First-principles data

With r²SCAN, we obtain for BaNiPb3 [#107] a D(E) averaged from about 0.2 eV below to about 0.2 eV above E_F of 0.387 states/eV per atom, a Hill-averaged shear modulus G_H of 23.88 GPa, an aggregate Young's modulus Y (VRH) of 62.07 GPa, a single-crystal elastic constant C11 of 83.28 GPa, a single-crystal elastic constant C12 of 37.72 GPa and a single-crystal elastic constant C13 of 35.08 GPa.
Calculations on Hf2S5SeV [#8] with rVV10 yield a D(E) averaged from about 0.2 eV below to about 0.2 eV above E_F of 0.451 states/eV per atom, a DOS spin polarization near E_F of 95.46 % and a maximum site-projected spin moment of 1.109 Bohr magnetons.
With r²SCAN, we obtain for Mo6Ta2W [#12] (-2% uniaxial strain along [001]) a D(E) averaged from about 0.2 eV below to about 0.2 eV above E_F of 0.471 states/eV per atom, an E_strain of 6.527 meV/atom and a σ (uniaxial, tension positive) of -6.368 GPa.
With r2SCAN-L, we obtain for BaScB2O6 [R-3] (+2% uniaxial strain along [1-100]) a D(E) averaged from about 0.2 eV below to about 0.2 eV above E_F of 0.514 states/eV per atom.